DFT results

Within r2SCAN+rVV10, bismuth phosphide (BiP) in C2/m, monoclinic is found to have a hyperbolic spectral bandwidth Δ(ħω) of 1.22 eV and an average interband ε₂ between 800 and 2500 nm of 16.

Ba2Mg2Ga in C2/c, monoclinic was studied in r2SCAN, where its hyperbolic spectral bandwidth Δ(ħω) equals 0.00 eV and its average interband ε₂ between 800 and 2500 nm equals 32.

Within r2SCAN, Ba3Pd7Al2 in R-3m, rhombohedral is found to have a hyperbolic spectral bandwidth Δ(ħω) of 0.00 eV and an average interband ε₂ between 800 and 2500 nm of 27.

Within r2SCAN, Y2Pt4Ga3Al in P-4m2, tetragonal is found to have a hyperbolic spectral bandwidth Δ(ħω) of 0.00 eV and an average interband ε₂ between 800 and 2500 nm of 46.

Hf2MoB6 in P6/mmm, hexagonal was studied in r2SCAN, where its hyperbolic spectral bandwidth Δ(ħω) equals 0.00 eV and its average interband ε₂ between 800 and 2500 nm equals 28.

Hf3Ni2Cu in Cmmm, orthorhombic was studied in r2SCAN, where its hyperbolic spectral bandwidth Δ(ħω) equals 0.00 eV and its average interband ε₂ between 800 and 2500 nm equals 35.

Within r2SCAN, ThCd2Pb in P4/mmm, tetragonal is found to have a hyperbolic spectral bandwidth Δ(ħω) of 0.00 eV and an average interband ε₂ between 800 and 2500 nm of 41.

RhPdGa2 in C2/m, monoclinic was studied in r2SCAN, where its hyperbolic spectral bandwidth Δ(ħω) equals 0.00 eV and its average interband ε₂ between 800 and 2500 nm equals 27.

La2Sn3Bi3 in Pmmm, orthorhombic was studied in r2SCAN+rVV10, where its hyperbolic spectral bandwidth Δ(ħω) equals 0.00 eV and its average interband ε₂ between 800 and 2500 nm equals 46.

Ca2Ag4Zn3Al in P-4m2, tetragonal was studied in r2SCAN, where its hyperbolic spectral bandwidth Δ(ħω) equals 0.00 eV and its average interband ε₂ between 800 and 2500 nm equals 42.

Within r2SCAN, SrMgIrO6 in P312, trigonal is found to have a hyperbolic spectral bandwidth Δ(ħω) of 0.17 eV and an average interband ε₂ between 800 and 2500 nm of 3.3.

SrIr2SnSb in P4/nmm was studied in r2SCAN, where its hyperbolic spectral bandwidth Δ(ħω) equals 0.00 eV and its average interband ε₂ between 800 and 2500 nm equals 36.

Sc2CuAl3 in R-3m, rhombohedral was studied in r2SCAN, where its hyperbolic spectral bandwidth Δ(ħω) equals 0.00 eV and its average interband ε₂ between 800 and 2500 nm equals 30.

Ca3Au3Si in C2/m, monoclinic was studied in r2SCAN, where its hyperbolic spectral bandwidth Δ(ħω) equals 0.00 eV and its average interband ε₂ between 800 and 2500 nm equals 30.

Sr2IrPt3Ga4 in P-4m2, tetragonal was studied in r2SCAN, where its hyperbolic spectral bandwidth Δ(ħω) equals 0.00 eV and its average interband ε₂ between 800 and 2500 nm equals 45.

La8NiAl2 in C2/m, monoclinic was studied in r2SCAN, where its hyperbolic spectral bandwidth Δ(ħω) equals 0.00 eV and its average interband ε₂ between 800 and 2500 nm equals 49.

Within r2SCAN+rVV10, BaMo6Te6 in P-6, hexagonal is found to have a hyperbolic spectral bandwidth Δ(ħω) of 0.30 eV and an average interband ε₂ between 800 and 2500 nm of 2.6.

SrPdCuAs2 in P4/nmm, tetragonal was studied in r2SCAN, where its hyperbolic spectral bandwidth Δ(ħω) equals 0.00 eV and its average interband ε₂ between 800 and 2500 nm equals 32.

Within r2SCAN, Mg3Pt4Al7 in C2/m, monoclinic is found to have a hyperbolic spectral bandwidth Δ(ħω) of 0.00 eV and an average interband ε₂ between 800 and 2500 nm of 57.

Within r2SCAN+rVV10, La8PtSe4S3 in R-3m is found to have a hyperbolic spectral bandwidth Δ(ħω) of 0.00 eV and an average interband ε₂ between 800 and 2500 nm of 26.

Within r2SCAN, SrIrBN in P4/nmm, tetragonal is found to have a hyperbolic spectral bandwidth Δ(ħω) of 1.46 eV and an average interband ε₂ between 800 and 2500 nm of 8.6.

Within r2SCAN, SrAu3Sn2 in C2/m, monoclinic is found to have a hyperbolic spectral bandwidth Δ(ħω) of 0.00 eV and an average interband ε₂ between 800 and 2500 nm of 41.

Au3Zn2Ga2 in C2/m, monoclinic was studied in r2SCAN, where its hyperbolic spectral bandwidth Δ(ħω) equals 0.00 eV and its average interband ε₂ between 800 and 2500 nm equals 43.

Y4As3Te in P63/mmc was studied in r2SCAN+rVV10, where its hyperbolic spectral bandwidth Δ(ħω) equals 0.25 eV and its average interband ε₂ between 800 and 2500 nm equals 12.